Simulation summary

scalar-relativistic PBE0 run on two-atom system of uncharged Li and C in free space, lowest electronic state found, relative to the separate atoms (remark: not checked against measurements) finished: energy relative to the separated atoms at R = 0.6 Å = 36.02 eV, energy relative to the separated atoms at R = 0.7 Å = 23.10 eV, energy relative to the separated atoms at R = 0.8 Å = 15.62 eV, energy relative to the separated atoms at R = 0.9 Å = 10.69 eV, energy relative to the separated atoms at R = 1 Å = 7.141 eV, energy relative to the separated atoms at R = 1.1 Å = 4.543 eV
RPBE//r2SCAN+rVV10 run on a-SiO2 with 4.1 F atoms/nm², etch step (*O)2SiF2 + CH3F(g) → (*O)SiF3 + *OCH3 (CH3F breaking the Si-O back bond), at the Si that starts bonded to F at 1.56, F at 1.58, O at 1.60 and O at 1.61 Å, whose 1.61 Å bond breaks, 1.45 nm² cell (remark: r2SCAN+rVV10 missed its lab check on barriers; one patch of a glass that a learned potential made; one site of one small amorphous model; the surface is metastable, as it has a lower form) finished: intrinsic activation barrier (referenced to the adsorbed reactants) = 2.54 eV, transition-state energy minus the sum of the isolated reactant energies = 2.80 eV, reverse activation barrier = 2.43 eV, effective activation energy Ea,eff (greatest rise from any state to any later state) = 2.80 eV
r2SCAN+rVV10 run on 3-atom W cluster on bare β-Si3N4(0001), lowest form found, unreacted with the surface (remark: this method missed its lab check; the surface is metastable, as it has a lower form) finished: −E_form per atom of the adsorbed cluster, relative to isolated adatoms (positive = stable) = 0.13 eV, ΔE per atom relative to bulk metal = 1.53 eV, binding energy per atom relative to free atoms (positive = bound) = 6.83 eV
LAK on r2SCAN geometries run on amorphous InGaZnO4, O atom (bonded to 1 In, 1 Ga and 2 Zn; 2.73 Å from the defect) at an O vacancy holding two H (charge +2; as one H on metal and a hydroxyl; the missing O was bonded to 2 In, 1 Ga and 1 Zn; nearest metals Ga at 2.0 Å, In at 2.2 Å, Zn at 2.5 Å, In at 2.5 Å and Zn at 3.2 Å) (remark: such values missed their lab check; a learned potential made the glass) finished: oxygen-17 quadrupolar coupling C_Q = 3.11 MHz
r2SCAN+rVV10 run on HfCp2Me2 adsorbed on hydroxylated monoclinic HfO2(-111), with 2.3 terminal OH and 2.3 bridging OH per nm², coverage 0.76 per nm², intact finished: shortest bond from adsorbate C to surface Hf = 2.78 Å, shortest bond from adsorbate H to surface Hf = 2.35 Å, largest Δd(Hf-C) on adsorption = -0.032 Å
HISS run on SiO2 on Si(110) (model 2), Si dangling bond (backed by three Si, a centre of the Pb family) near the interface, 1.2 Å into the Si from interface 1 (remark: one site in one model; the same calculation in HSE06 failed its lab check) finished: E(+1/0) − EV, with EV of Si = 0.16 eV, E(0/-1) − EV, with EV of Si = 1.31 eV
r2SCAN+rVV10 run on hydroxylated m-ZrO2(001), OH_br density = 7.5 nm⁻² (br = bridging), reaction O-H* + Ti(OiPr)4 → O-Ti(OiPr)3* + iPrOH (first ligand exchange), 1.07 nm² cell finished: ZPE contribution to the adsorption energy of the precursor state before reaction = 0.00 eV, zero-point energy correction to the reaction energy from the separated reactants to the separated products = 0.01 eV
transition-state theory on PBEsol with r2SCAN+rVV10's prefactor run on single Au adatom at a densely packed step edge of Mo(110) (remark: the same calculation in r2SCAN+rVV10 missed its lab check on barriers) finished: single-path rate of terrace migration by hopping at 25 °C = 1.3e+08 s⁻¹, single-path rate of terrace migration by hopping at 100 °C = 7.6e+08 s⁻¹, single-path rate of terrace migration by hopping at 250 °C = 5.5e+09 s⁻¹, single-path rate of terrace migration by hopping at 400 °C = 1.6e+10 s⁻¹
transition-state theory on r2SCAN+rVV10 run on clean Ru(0001), reaction Ru(EtCp)2 → C14H17Ru* + H* (by C-H scission; Ru(EtCp)2 = bis(ethylcyclopentadienyl)ruthenium) at a full inhibitor layer of benzaldehyde (bound by benzaldehyde → C7H5O* + ½ H2; 2.5 per nm²), less one molecule per cell,, 1.57 nm² cell, gas at 10 Pa (remark: not checked against measurements; with estimated vibrations) finished: Arrhenius activation energy of the reaction from the adsorbed state at 250 °C = 0.28 eV, log₁₀ of the Arrhenius prefactor for the surface reaction starting from the adsorbed state, in s⁻¹, at 250 °C = 12.8, decadic logarithm of the rate coefficient in s⁻¹ for reaction out of the adsorbed state at 250 °C = 10.2, lg(k_rev/s⁻¹), T = 250 °C = 8.3, log10 of the reaction probability at 250 °C = 0.0
transition-state theory on RPBE with r2SCAN+rVV10's prefactor run on lone Cu adatom on an Pb-doped Cu(111) surface (1/4 of top-layer sites substituted) (remark: not checked against measurements; the added element's arrangement is assumed; the prefactor is assumed, and may be tenfold off) finished: rate constant kex(25 °C) per path for exchange with a surface atom = 0.28 s⁻¹, rate constant kex(100 °C) per path for exchange with a surface atom = 110 s⁻¹, rate constant kex(250 °C) per path for exchange with a surface atom = 100000 s⁻¹, rate constant kex(400 °C) per path for exchange with a surface atom = 4.6e+06 s⁻¹
r2SCAN+rVV10 run on otherwise saturated Cl/Si(001)-(2×1) surface, reaction Ge2H6(g) → Ge2H5* + H* (dissociative adsorption) at the two atoms of one dimer (bare Si and bare Si), 2.36 nm² cell (remark: this method missed its lab check on barriers) finished: transition-state energy above the adsorbed reactants = 0.30 eV, energy of the activated complex with the isolated reactants taken as zero = -0.50 eV, activation energy of the backward reaction = 2.26 eV
r2SCAN+rVV10//rev-vdW-DF2 run on AlCp adsorbed on Al-terminated Al3Ti(110) (remark: the same calculation in rev-vdW-DF2 missed its lab check on binding energies) finished: Gibbs free energy change on adsorption (harmonic) at 200 °C and 10 Pa = -1.10 eV, Gibbs free energy change on adsorption (harmonic) at 300 °C and 10 Pa = -0.86 eV, Gibbs free energy change on adsorption (harmonic) at 400 °C and 10 Pa = -0.62 eV
rev-vdW-DF2 run on dissociation of adsorbed SiH2N(CH3)2 to adsorbed N(CH3)2 and SiH2 on Sc/Si-terminated ScSi(010) (c < a < b setting) (remark: this method missed its lab check; the program warned about an electronic state; no saddle, as the path falls straight to the products) finished: Ea along the proposed path (from the adsorbed reactant) = 0.21 eV
HSE06-D3(BJ)//r2SCAN+rVV10 run on Cu2O(100) with 5.6 bridging OH per nm² (a model of copper's native oxide), reaction [C4H9S]* + HfCl4 → Cl* + [C4H9S]HfCl3 at a full inhibitor layer of butanethiol (bound by BuSH + OH* → C4H9S* + H2O; 5.6 per nm²), 1.43 nm² cell (remark: not checked against measurements; from a constrained structure, not a true saddle) finished: transition-state level, with the zero of energy at the separated reactants = 3.27 eV, ΔE‡ (from the adsorbed state) = 3.66 eV
LAK on r2SCAN geometries run on SiGe (space group F-43m) doped with 3.7×10²⁰ cm⁻³ In occupying 1.56% of the Ge sublattice, ordered alloy, periodic array of neutral dopants, at the undoped r2SCAN lattice, no spin-orbit coupling (remark: the same calculation in HSE06 missed its lab check) finished: calculated band-gap change ΔEg for jellium hole doping of the pure host to the same carrier concentration = 0.007 eV, Drude effective mass of the pure host with as many valence-band holes on a homogeneous negative background = 0.314 m_0, unscreened Drude plasma frequency of the pure host with equivalent jellium-compensated hole doping = 1.27 eV
transition-state theory on PBE0-D3(BJ) run on gas-phase reaction SiH3(NH2) → SiH2 + NH3 (remark: not checked against measurements) finished: log10 of the HPL rate constant k∞ in s⁻¹ at 200 °C = -18.6, log10 of the HPL rate constant k∞ in s⁻¹ at 300 °C = -13.0, log10 of the HPL rate constant k∞ in s⁻¹ at 400 °C = -9.1
CCSD(T)//PBE0-D3(BJ) run on gas-phase reaction Rh(MeCp)(cod) + NH3 → Rh(NH2)(cod) + MeCpH, cod: 1,5-cyclooctadiene (remark: not checked against measurements) finished: reaction enthalpy at 298 K = 222.7 kJ mol⁻¹
rev-vdW-DF2 run on V_S–F_S vacancy–substitution complex, coplanar, in isolated monolayer 2H-MoS2 (remark: a lower bound, as the guest's own compounds aren't counted; not checked against measurements) finished: neutral dopant formation energy in Mo-rich conditions with F2(g) as the F reference = -0.54 eV, neutral dopant formation energy in S-rich conditions with F2(g) as the F reference = 2.14 eV
r2SCAN+rVV10 run on zinc blende GaN co-doped with 8.33% Zn and 8.33% Ti on the cation sites, stress-free, one quasi-random Ga40Zn4Ti4N48 cell finished: effective number of nearest neighbors of Ga = 4.0, mean bond length of gallium atoms = 1.945 Å, effective number of nearest neighbors of Ti = 4.0, mean bond length of titanium atoms = 1.922 Å, effective number of nearest neighbors of Zn = 4.0, mean bond length of zinc atoms = 2.019 Å
G0W0 from r2SCAN + r2SCAN relaxation energies run on alpha-alumina, Se dopant on an O site (remark: an unsure finite-size correction; the host's gap may be too narrow; not converged with the cell's size; not checked against measurements) finished: (+4/+5) CTL above the VBM = 1.60 eV
r2SCAN+rVV10 run on polar tetragonal (P4mm) KNbO3(001) slab between the (001) faces of two short-circuited silver electrodes, 17 cation planes thick, ending in KO, fcc Ag strained to fit the film, abrupt single-domain model, planes counted from the interface that the polarization points away from (remark: not checked against measurements) finished: out-of-plane polar displacement of cations relative to anions in cation layer 1 = 0.26 Å, out-of-plane polar displacement of cations relative to anions in cation layer 2 = 0.04 Å, out-of-plane polar displacement of cations relative to anions in cation layer 3 = 0.07 Å, out-of-plane polar displacement of cations relative to anions in cation layer 4 = 0.08 Å, out-of-plane polar displacement of cations relative to anions in cation layer 5 = 0.04 Å, out-of-plane polar displacement of cations relative to anions in cation layer 6 = 0.08 Å
ωB97M-V//ωB97X-D3(BJ) run on the gas-phase ion-pair formation e⁻ + HfH(vinyl)3 → HfH(vinyl)2⁺ + C2H3⁻ + e⁻ (remark: not checked against measurements) finished: thermochemical threshold at 0 K = 9.21 eV
r2SCAN on r2SCAN+rVV10 geometries run on clean W(110), surface W atom (bonded to H and 10 W, and to C and Si of the adsorbate; 0.1 Å above the adsorbate-free surface's top heavy atom; one of 2 alike) beside reacted SiHMe3 (split into C3H9Si (on W) and H (on W)), coverage 0.88 per nm² (remark: other products may be lower) finished: initial-state Bader charge of W (no core hole) = 0.13 e, Bader charge on core-ionised W, counting the hole's positive charge = -0.47 e
B3LYP-D4/C-PCM run on hydrolytic cleavage of the gallium–arsenic bond of the GaAs model compound Ga(OH)2(H2O)-AsH2 by H2O in an aqueous medium, 6 further explicit waters, in pure water, hydrolysis (remark: this method missed its lab check; the metal has fewer neighbors than in many solids, so may react far more easily than its film; the metal may hold too few waters; ωB97M-V's barriers on metals are below measured ones) finished: free energy rise between the two structures that determine the ωB97M-V barrier (25 °C) = 71.3 kJ mol⁻¹
r2SCAN + spin-orbit coupling run on La3Ni2B2N3 (I4/mmm), r2SCAN structure finished: ballistic-limit conductance per cross-sectional area, current crossing the (001) plane = 0.284 ×10¹⁵ S/m², ballistic-limit conductance per cross-sectional area, current crossing the (100) plane = 0.597 ×10¹⁵ S/m², ballistic-limit conductance per cross-sectional area, current crossing the (110) plane = 0.585 ×10¹⁵ S/m², ballistic-limit conductance per cross-sectional area, current crossing the (101) plane = 0.588 ×10¹⁵ S/m², ballistic-limit conductance per cross-sectional area, current crossing the (111) plane = 0.581 ×10¹⁵ S/m²
DD-r2SCAN + one-dimensional multiphonon theory with HSE06 coupling run on 4H-silicon carbide, Ca dopant on a Si site, on the quasi-cubic site of Si, net spin 1 μB at charge -1 and 0 μB at charge -2 (remark: from an extrapolated curve; other routes probably dominate; depends on where the coupling is taken; such values missed their lab check badly, and real capture can be far faster) finished: direct multiphonon hole capture cross-section at 300 K, charge state -2 = 9.3e-20 cm²
HSE06 (partly with r2SCAN force constants) + T-matrix and Boltzmann transport run on gallium nitride, Fe dopant on a Ga site, neutral, 5 unpaired electrons, 1e20 defects/cm³ (remark: the same calculation in r2SCAN missed its lab check; leaves out scattering by the defect's spin or reorientation) finished: mean rate of pure mass-difference scattering of phonons by defects at 1 THz = 0.0017 ns⁻¹, mean rate of pure mass-difference scattering of phonons by defects at 1.5 THz = 0.0088 ns⁻¹, mean rate of pure mass-difference scattering of phonons by defects at 2 THz = 0.029 ns⁻¹, mean rate of pure mass-difference scattering of phonons by defects at 3 THz = 0.17 ns⁻¹, mean rate of pure mass-difference scattering of phonons by defects at 4 THz = 0.78 ns⁻¹, mean rate of pure mass-difference scattering of phonons by defects at 6 THz = 6.1 ns⁻¹